DFT results

According to HSE06 on r2SCAN geometries, the recoil ejection of SiH3 from the surface of surface formed when 13.5 H atoms per nm² are added to clean Si(100) with p(2×2) dimer buckling (entire SiH3 fragment knocked perpendicularly away from the surface, initially held by 1 Si–Si bond with its Si atom 0.90 Å lower than the highest atom, lateral cell area 1.18 nm², 0 K) (remark: the same calculation in r2SCAN missed its lab check on differences between elements' cohesive energies) has a rigid separation energy of neutral SiH3 from the surface (no atoms relaxed) of 2.98 eV.